| crystal | space group | system | functional | remark | result |
|---|---|---|---|---|---|
| cubic Mg4Rh7As6 | No. 229 | V(Rh)[0] defect (4-fold site), periodic cell with 34 atoms | PBEsol | - | N(E) within ~0.4 eV of E_F 0.358 states/eV per atom |
| monoclinic Pt2Pd5(001) slab | No. 12 | 18.2 Å slab | BEEF-vdW | doubtful: it includes the strain energy of another functional's geometry | surface energy per unit area 1.57 J/m^2 |
| trigonal BaYP2O8 | No. 164 | S(P) defect, 1/6 substitution | r2SCAN | - | length of lattice vector a 5.380 angstrom; lattice parameter c 7.664 angstrom; ⟨d⟩ from the doped site to its 4 NNs 1.477 angstrom; volumetric strain based on volume per atom -0.184 % |
| cubic Hf4Co7Ge6 | No. 229 | Ni(Co) defect (6-fold site), 1/14 substitution | mBEEF | doubtful: it includes the strain energy of another functional's geometry | energy of substitution 0.12 eV |
| orthorhombic MnFe4B2P | No. 69 | Cl(P) defect, 1/4 substitution | HSE06 | doubtful: it includes the strain energy of another functional's geometry | energy of substitution 3.69 eV |
| tetragonal Fe6CoNi | No. 123 | - | HSE06 | - | N(E) within ~0.4 eV of E_F 0.256 states/eV per atom; spin polarization around the Fermi energy -28.96 %; maximum site-projected spin moment 3.123 μ_B |
| RhSb | - | (001) film, roughly 10 Å in thickness, outermost Sb sites occupied by As | TM | - | work function 4.88 eV |
| orthorhombic SrAuGa2Sn | No. 44 | - | r2SCAN | - | cell volume per atom 23.2 A^3/atom |